Calculated properties

MS-B86bl predicts that a zirconium atom occupying a tantalum lattice site (ZrTa) in Ca2LaTaO6 in R-3 (1 of 7 replaced) has a calculated widest gap near the Fermi level of 4.176 eV and a calculated gap between filled and empty levels of 0.000 eV.